Compound  Symmetry  System  Method  Remark  Result  lab value
Ba2TiS2Te2  No. 139  -  PBEsol  -  formation enthalpy -1.65 eV atom⁻¹  -
ordered Cs0.5Na0.5InBr2  No. 10  -  r²SCAN  -  formation enthalpy -1.35 eV atom⁻¹  -
NbCu4  No. 87  -  AM05  -  atomic volume 12.7 Å3/atom  -
Ti3Ge  No. 223  -  LDA  -  formation enthalpy -0.50 eV atom⁻¹  -
SnO2  No. 62  using the TiO2 cell parameters  HSE06  -  computed E_g^dir 4.041 eV  unstrained SnO2 (tetragonal, P42/mnm): band gap 3.6 eV
Rb2HgGeSe4  No. 121  -  M06-SX  -  computed E_g^dir 2.912 eV  -
CaCu4P2  R-3m  -  r2SCAN+SOC  -  formation enthalpy -0.48 eV atom⁻¹  -
NaAgIn2S4  No. 82  -  HSE06  doubtful: two programs disagree under PBEsol  volumetric mass density 3.930 g/cm³  -
HfTiNbZn  P4mm  -  WC  -  atomic volume 17.2 Å3/atom  -
Y3GaAlN5  No. 107  -  r²SCAN  -  formation enthalpy -1.22 eV atom⁻¹  -
BaGa2S2Te2  Cccm  -  r²SCAN  -  maximum zone-centre vibrational frequency of the computational cell 355.4 cm^-1  -
CsRb3Sb2F10  Amm2  -  LDA  -  atomic volume 18.1 Å3/atom  -
CsLiTeCl6  No. 149  -  r²SCAN  -  cell parameter a 6.654 angstrom; lattice constant c 7.885 angstrom; volumetric mass density 2.637 g/cm³; nearest-neighbor distance averaged over all atoms 2.665 angstrom; minimum first-shell distance around Cs 3.483 angstrom; longest center-to-vertex distance in the Cs coordination polyhedron 3.483 angstrom  -
W2TiMoS8  No. 156  -  rev-vdW-DF2  doubtful: it includes the strain energy of another functional's geometry  formation enthalpy -1.07 eV atom⁻¹  -
Ag3BiS4  I-42m  -  r2SCAN+D4+SOC  -  DOS within ~0.2 eV of E_F 0.402 states/eV per atom  -
MoGeSi  C2/m  -  r²SCAN  -  atomic volume 14.2 Å3/atom  -
Pb4MgS3Se2  No. 107  -  PBEsol  -  hole conductivity effective mass (directional harmonic mean) 0.234 m_0  -
CaAu2Al  No. 166  -  PBEsol  -  elastic modulus C13 39.91 GPa; elastic modulus C33 54.60 GPa; elastic modulus C44 23.30 GPa; unscreened plasma energy averaged over polarisation directions 6.767 eV; ħω_p,ab 7.531 eV; ω_p ∥ c 4.894 eV  -
Mn5SbTe2  I4/mmm  -  r2SCAN+rVV10  doubtful: it relaxed to a cell whose proportions differ from the given one's by over 8%  lowest zone-center optical phonon frequency (negative if imaginary) 57.49 cm^-1  -
YCuIn3  No. 107  -  PET-MAD-S 1.6 (machine-learned potential)  -  elastic modulus C44 21.09 GPa; ν_H 0.337; aggregate compressional wave velocity V_P 3.821 km/s; S-wave velocity of the polycrystalline material 1.895 km/s; Debye temperature (elastic) 224.2 K  -
NaCaAsO4  No. 82  -  r²SCAN  without LO-TO splitting  highest optical phonon frequency at Γ 832 cm^-1  -
Ti3Ru2Ir  No. 123  -  HSE06  -  atomic volume 14.4 Å3/atom  -
ordered Zr0.25Ti0.75B  No. 25  -  PBEsol  without LO-TO splitting  highest optical phonon frequency at Γ 783 cm^-1  -
beta-LiAl  No. 227  (110)-plane biaxial strain: +2.25%  r2SCAN+D3(BJ)-ATM  -  computed bandgap energy 0.00 eV  unstrained LiAl (NaTl type, Fd-3m): band gap 0 eV (metallic, no gap)